| compound | symmetry | case | method | remark | electron effective mass [electron masses] |
|---|---|---|---|---|---|
| monoclinic CaLuScSe2Te2 | P2/m | - | PBEsol | doubtful | 0.32 |
| InS | - | isolated sheet, +2.4% uniaxial strain along the shortest lattice vector, other dimensions fixed | AM05 | - | 0.23 |
| rhombohedral ordered Cd0.125Zn0.875Te | R3m | (0001) biaxial strain, ε_∥ = +2%, ε_⊥ = 0 | PBE | - | 0.06 |
| monoclinic ordered Ga0.5Al0.5Sb | Cm | - | PBE | - | 0.03 |